DFT results

Task: estimate the rev-vdW-DF2 result for the band of the torsion of OH bonded to Si (one mode per cell) at the reacting site after the step Ge-O-H* + Hf(NMe2)4 → Ge-O-Hf(NMe2)3* + HNMe2 (earlier: GeCl4 binds at O-H and loses Cl as HCl, then H2O replaces the grafted group's Cl with OH, releasing HCl (three times)) on hydroxylated α-cristobalite SiO2(101) (single silanols, 4.9 OH/nm²) (1.6 nm² cell) (remark: such values missed their lab check in r2SCAN+rVV10; the product may have lower forms).
Answer: harmonic wavenumber 835 1/cm

Task: estimate the DFT-PBEsol result for a pair made of S at the O position and a vacancy on the O sublattice (S_O–V_O) in theta-Al2O3 in C2/m, #12 (in the lowest form on its migration path) (remark: a rival form or path lies close; not checked against measurements).
Answer: charge-state +2 relaxation volume, Fermi level pinned to the valence band edge 15.2 Å³ and relaxation volume in charge state +2 with the Fermi level at the conduction band minimum 29.6 Å³

Q: What does rev-vdW-DF2 give for OH/η2-CuAl(001) (Al/Cu-terminated, b < c < a setting) (1.23 nm² cell) (remark: the surface itself rearranges; at best metastable in rev-vdW-DF2; may be far too high, as forms that rebuild the surface were set aside)?
A: The WF at 13.0 per nm² is 4.08 eV and the average Bader charge per adsorbate at a coverage of 13.0 nm⁻² is -0.83 e.

Task: estimate the DFT-r2SCAN result for an O atom (bonded to 1 In and 2 Ga; to 1 In and 3 Ga without the defect; 3.07 Å from the defect) at an O vacancy holding one H (charge -1; as H on metal; the missing O was bonded to 1 In, 1 Ga and 1 Zn; nearest metals Ga at 1.7 Å, In at 2.0 Å, Zn at 2.2 Å, Ga at 3.2 Å and Ga at 3.7 Å) in amorphous multicomponent oxide with In, Ga and Zn cations in a mole ratio of 1:4:1 (remark: such values missed their lab check; a learned potential made the glass; metals trap two of the electrons, and in HSE06 such forms are almost never as stable as charge +1).
Answer: ¹⁷O quadrupolar coupling constant C_Q 4.27 MHz and ηQ 0.36

Task: estimate the HSE06 on r2SCAN geometries result for an In atom (bonded to 5 O; 3.97 Å from the defect) at an O vacancy holding two H (charge 0; as two H on metals; the missing O was bonded to 4 In; nearest metals In at 2.1 Å, In at 2.2 Å, In at 2.5 Å, In at 2.5 Å and Ga at 3.6 Å) in amorphous multicomponent oxide with In, Ga and Zn cations in a mole ratio of 3:1:2 (remark: such values missed their lab check, which had only other elements; a learned potential made the glass).
Answer: ¹¹⁵In quadrupolar coupling constant C_Q -224 MHz

Q: What does r2SCAN molecular dynamics give for the recoil ejection of AlBr2 from the surface of initially adsorbate-free Al(111) slab with Br added at an areal density of 10.9 nm⁻² (kick along the outward normal to the group AlBr2 as a whole, which has 2 Al-Br bonds to the surface and whose Al lies 2.06 Å below the highest atom, 0.83 nm² cell at 0 K, one trajectory after a recoil of 1.834 eV, the departing fragment being the kicked atoms with any ligands that hung on them, less any that have broken away) (remark: may be off, as the trajectory didn't conserve energy well)?
A: The Δz(t = 39.03 fs) of the outgoing fragment is 0.51 Å, the Δz(t = 89.67 fs) of the outgoing fragment is 1.01 Å, the Δz(t = 179.27 fs) of the outgoing fragment is 1.50 Å, the Δz(t = 522.1 fs) of the outgoing fragment is 2.00 Å, the Δz(t = 1133.74 fs) of the outgoing fragment is 2.51 Å and the Δz(t = 1285.68 fs) of the outgoing fragment is 3.00 Å.

Task: estimate the DFT-r2SCAN result for an O atom (bonded to 2 In, 1 Ga and 1 Zn; 2.45 Å from the defect) at an O vacancy (charge +2; the missing O was bonded to 4 In; nearest metals In at 2.0 Å, In at 2.6 Å, In at 2.6 Å, In at 2.7 Å and In at 3.6 Å) in amorphous In-Ga-Zn oxide (In:Ga:Zn = 4:1:1) (remark: not checked against measurements; a learned potential made the glass; includes a lasting rearrangement of the glass; without the cell's charged background, about 0.2 eV higher per unit of positive charge; with the core hole its sign may differ).
Answer: initial-state O 1s core-level binding energy shift relative to the O average in the defect-free film 0.34 eV and defect-induced initial-state shift in the O 1s binding energy of the same atom 0.41 eV

Task: estimate the r2SCAN molecular dynamics result for the recoil ejection of HfF from the surface of fluorinated monoclinic HfO2(-111) at a coverage of 18.3 F nm⁻² (kick along the outward normal to the group HfF as a whole, which has 3 Hf-O and 4 Hf-F bonds to the surface and whose Hf lies 1.78 Å below the highest atom, 1.31 nm² cell at 0 K, one trajectory after a recoil of 13.84 eV, the departing fragment being the kicked atoms with any ligands that hung on them, less any that have broken away).
Answer: E⊥ of the departing fragment at 15.17 fs 12.52 eV, E⊥ of the departing fragment at 31.23 fs 10.22 eV, E⊥ of the departing fragment at 47.73 fs 8.22 eV, E⊥ of the departing fragment at 64.85 fs 6.20 eV, E⊥ of the departing fragment at 85.85 fs 4.39 eV and E⊥ of the departing fragment at 112.85 fs 3.72 eV

Q: What does PBE0-D3(BJ)/SMD//B3LYP-D4 give for the aqueous cleavage of the Si-N bond of Si(OSiH3)3-NHSiH3 (a cluster model of silicon oxynitride) by HO2⁻ (keeping its O-O bond) (3 further explicit waters, etchant at 1 mol/L, associative path) (remark: this method missed its lab check; ωB97M-V's Si-N barriers are far below those from measured etch rates)?
A: The ΔG‡ at 25 °C (maximum rise in G from the reactants or any prior minimum) is 37.9 kJ mol⁻¹ and the log₁₀(k_TST/s⁻¹) per bond (25 °C, [etchant] = 1 M) is 6.2.

Task: estimate the ωB97M-V/SMD//B3LYP-D4 with no outer waters result for the reaction [Ag(C2H3N3)(H2O)2]⁺ + C2H3N3 ⇌ [Ag(C2H3N3)2]⁺ + 2 H2O in water (ligand, in any protonation state: 1,2,4-triazole) (remark: this method missed its lab check; the method's mean absolute error on like measurements is 9.3 log units).
Answer: log stability constant (log₁₀ K) at 25 °C 3.5 and ΔG°_rxn(25 °C) -20.2 kJ mol⁻¹

Q: What does r2SCAN+rVV10 give for the reaction Al-O + HCl → Al-Cl + H-O of one molecule with one Al-O bond in amorphous Zr2Al2O7 (at one 1.85 Å bond picked for a low transition state, with the attacked Al bonded to 5 O, and the leaving O to 1 Al and 3 Zr at angles of 91°, 101° and 110° to the bond) (remark: a learned potential made the glass; other bonds change too; the molecule falls apart with no barrier; the attacked bond doesn't fully break)?
A: The reaction-energy zero-point correction ΔZPE (free gas and pristine glass as reference) is 0.16 eV.

Q: What does HSE06+rVV10 on r2SCAN+rVV10 geometries give for a single In adatom on free-standing pristine graphene under 4% biaxial tensile strain (remark: not checked against measurements)?
A: The ΔE‡ for passage through the sheet, relative to the landing site is 10.64 eV.

Task: estimate the r2SCAN+rVV10 result for perovskite SrZrO3 with 2 Sn for Zr in 8 formula units (one quasi-random cell, stress-free, space group P21/m) (remark: not checked against measurements).
Answer: maximum O displacement from the ideal position 0.48 Å

Task: estimate the r2SCAN with HSE06 band edges result for Re at the In position (Re_In) in AlInP2 in P-4m2, #115 (in the growth that favours it most, with chemical potentials relative to the elements of -0.13 eV for Re and -0.1 eV for In) (remark: not checked against measurements).
Answer: defect formation enthalpy with the Fermi energy at midgap 2.65 eV

Task: estimate the r2SCAN+rVV10 result for the reaction PH3(g) + Cl* → PH2* + HCl(g) (exchange with a surface group; the two bonds swap partners) at a surface Si atom on chlorine-terminated Si(111) surface (1.15 nm² cell).
Answer: difference in surface-normal dipole per cell, reacted surface without any gaseous product minus the step's starting surface (positive towards the vacuum) 0.09 e Å

Q: What does DFT-r2SCAN give for bulk GaN (P63mc) in which arsenic occupies 6.25% of the nitrogen positions (impurity density 2.7×10²¹ cm⁻³) (periodic array of neutral dopants, at the undoped r2SCAN lattice, no spin-orbit coupling) (remark: not checked against measurements)?
A: The number of delocalized host-band carriers per dopant atom is 0.00.

Task: estimate the DFT-r2SCAN result for a pair made of Na at the Ca position and a vacancy on the F sublattice (Na_Ca–V_F) in α-CaF2 (in its lowest form at each charge) (remark: not checked against measurements).
Answer: charge-state -1 relaxation volume, Fermi level pinned to the valence band edge 4.8 Å³ and relaxation volume in charge state -1 with the Fermi level at the conduction band minimum -6.0 Å³

Q: What does RPBE//r2SCAN+rVV10 give for the reaction 1/2 Cl2(g) → Cl(surface) on Cl-adsorbed InP(110) (θ = 2.7 Cl/nm², initially adsorbate-free surface) (1.47 nm² cell) (remark: r2SCAN+rVV10 missed its lab check on metals; a rebuilt layer, which a real surface needn't reach)?
A: The integral reaction energy at this coverage, averaged from zero coverage is -1.61 eV and the incremental reaction energy, averaged from 1.4 per nm² up to this coverage is -1.77 eV.

Task: estimate the DFT-r2SCAN result for interstitial B near the interface of amorphous Al2O3 on amorphous InGa3Zn2O8 (1.4 Å into the amorphous InGa3Zn2O8 from interface 2, bonded to 4 O at charge +3, bonded to 1 Ga + 2 O at charge +1, Fermi level at the VBM of amorphous InGa3Zn2O8, against α-rhombohedral B) (remark: one site in one model; includes a wider rearrangement of the stack; not converged with the cell's size; an unsure charge correction; its depth differs with its charge; not checked against measurements).
Answer: defect formation energy in charge state +3 -7.58 eV

Q: What does r2SCAN+rVV10 on rev-vdW-DF2 geometries give for an ordered monolayer of the phosphonic acid C10H6F17O3P (R-PO(OH)2 → RPO3H* + H*, R = 1H,1H,2H,2H-perfluorodecyl, H* on a surface anion) on unpassivated (110) face of rutile-structured SnO2 (3.11 molecules per nm², 2 per cell) (remark: not checked against measurements; sensitive to the slab's thickness; a proton has passed between the heads, so the equation gives their average form)?
A: The ΔE_rxn per molecule (vs uncoated surface + gas, negative if favourable) is -4.32 eV.

Q: What does HISS give for a Ga dangling bond with two As and one O back-bond near the Al2O3/cation-terminated In0.5Ga0.5As(001) interface (0.5 Å into the In0.5Ga0.5As from interface 1, the upper cation-terminated (001) face of In0.5Ga0.5As against Al2O3, total charge 0, reaction: Ga-H + H2O → Ga-OH + H2) (remark: one path at one site in one model; not checked against measurements)?
A: The E_rel of the initial state (ref. charge-neutral passivated site alone and free H2O) is -0.19 eV and the ΔETS relative to a lone neutral passivated DB and H2O gas is 1.03 eV.

Task: estimate the r2SCAN+rVV10 on rescaled r2SCAN geometries result for He trapped at a vacancy of Al in AlTi in P4/mmm, #123 (He next to 5 Ti and 7 Al, one Ti atom moved from its own site to a site of Al) (remark: not checked against measurements; run without spin, though r2SCAN would give the crystal moments).
Answer: vacancy trapping energy of interstitial helium neglecting zero-point energy (positive when trapping is favorable) 2.17 eV and vacancy trap binding energy for the helium interstitial (attraction positive, r2SCAN ZPVE included) 2.22 eV

Task: estimate the r2SCAN+rVV10//rev-vdW-DF2 result for Ni(CH2CHCH2)2 adsorbed on Ni-terminated δ-Ni2Si(100) (axes b < a < c) precovered with 7.6 H per nm² (1.05 nm² cell) (remark: the same calculation in rev-vdW-DF2 missed its lab check on clean surfaces; it binds differently on the clean surface).
Answer: adsorption energy difference from the bare surface (positive if weaker) 0.76 eV

Q: What does r2SCAN on HSE06 geometries give for Fe on Ga's site next to interstitial N in wurtzite GaN in P63mc (charge 0, spin 2, about Cs symmetry, nucleus: Fe with 5 N at 1.77 to 2.06 Å, part of the defect and with the most spin)?
A: The N↑ − N↓ in the atom's Voronoi cell is 3.257 electrons.

Q: What does DFT-HSE06 give for a vacancy of Y next to interstitial H in cubic Y2O3 in Ia-3 (charge -1, spin 1/2, on the Y site with 6 O at a mean 2.28 Å, about C1 symmetry, nucleus: O with 3 Y at 2.15 to 2.19 Å, 3.25 Å from the atom with the most spin, mean of 2 alike) (remark: this charge is never the stable one)?
A: The isotropic ¹⁷O hyperfine constant A_iso is -2.82 MHz, the ¹⁷O dipolar hyperfine coupling T (A∥ = a_iso + 2T) is -3.40 MHz, the oxygen-17 quadrupole coupling constant (QCC) is -1.44 MHz, the quadrupolar asymmetry parameter ηQ is 0.78, the N↑ − N↓ in the atom's Voronoi cell is 0.019 electrons and the p-projected spin magnetization within the atom's PAW sphere is 0.018 electrons.

Task: estimate the HSE06 ΔSCF on r2SCAN+rVV10 geometries result for a Ti atom (in C11H18OTi; bonded to O and 5 C, and to 2 O of the surface) of the adsorbed product of the step O-H* + O-Ti(C5Me5)(OMe)2* → (O)2Ti(C5Me5)(OMe)* + MeOH (earlier: Ti(C5Me5)(OMe)3 binds at O-H and loses OMe as MeOH) on TiO2(001) (anatase, hydroxylated, terminal OH at 4.7 nm⁻²) (coverage 0.78 per nm²) (remark: not checked against measurements; the real surface's full reconstruction is left out; the product may have lower forms; less sure for a transition metal in a compound).
Answer: core-level Ti 2p3/2 binding-energy shift (relative to Ti bonded to 3 O and 5 C in gaseous Ti(C5Me5)(OMe)3) 0.75 eV

Task: estimate the DFT-HSE06 result for a pair made of Cl at the O position and Ge at the Zr position (Cl_O–Ge_Zr) in monoclinic ZrO2 (in its lowest form at each charge) (remark: not checked against measurements).
Answer: change in defect formation energy at -1.5% volumetric strain under hydrostatic deformation, charge state +1, Fermi level at the VBM 114 meV, change in defect formation energy at +1.5% volumetric strain under hydrostatic deformation, charge state +1, Fermi level at the VBM -148 meV, strain-induced shift in formation energy under +2% in-plane biaxial strain on (001), q = +1, EF = E_VBM 7 meV, ΔEf (q = +1, EF = E_VBM) at -1% strain under uniaxial stress along [100] -11 meV and ΔEf (q = +1, EF = E_VBM) at +1% strain under uniaxial stress along [100] 9 meV

Q: What does rev-vdW-DF2 give for SiHCl2* on Si-terminated tetragonal MoSi2(112) with F* preadsorbed at 14.5 nm⁻² (1.24 nm² cell) (remark: the surface itself rearranges; the layer rearranges into a higher form than its reference, and a lower one may exist; an adsorbed state may be short-lived; the layer has a lower arrangement that the search missed; may include a further rebuilding of the surface)?
A: The adsorbate net charge from Bader charge analysis is 0.15 e, the ΔΦ_ads is -0.34 eV and the highest harmonic vibrational frequency of the adsorbate is 2169 1/cm.

Task: estimate the rev-vdW-DF2 result for AlH3(N(CH3)3) adsorbed on Al/Ni-terminated NiAl(110) precovered with 3.0 (EtCp) per nm² (1.64 nm² cell).
Answer: adsorbate net charge from Bader charge analysis 0.36 e, ΔΦ_ads -0.31 eV and highest harmonic vibrational frequency of the adsorbate 3094 1/cm

Q: What does harmonic transition-state theory on RPBE//rev-vdW-DF2 give for the reaction SiN(CH3)2* → N(CH3)2* + Si* on Ru/Si-terminated CsCl-type RuSi(110) precovered with 14.4 Si per nm² (0.97 nm² cell) (remark: the surface itself rearranges)?
A: The log10 of the rate constant of the forward reaction in s⁻¹ at 200 °C is 3.8, the log10 of the rate constant of the forward reaction in s⁻¹ at 300 °C is 5.3 and the log10 of the rate constant of the forward reaction in s⁻¹ at 400 °C is 6.3.

Q: What does rev-vdW-DF2 give for CH on Se's site in free-standing monolayer PdSe2 (pentagonal) (remark: not checked against measurements)?
A: The formation energy when neutral (from graphite, H2 gas and solid Se) is 2.78 eV.

Q: What does DD-r2SCAN give for Sr on La's site next to Sr on La's site in rhombohedral LaAlO3 in R-3c (in its lowest form at each charge) (remark: rough, as the host's stress is far from linear; the pair may not be bound; depends on the cell's size; not checked against measurements)?
A: The pressure coefficient of the (0/-2) transition level relative to the valence band maximum is -14 meV/GPa and the pressure coefficient of EC − ε(0/-2) is 5 meV/GPa.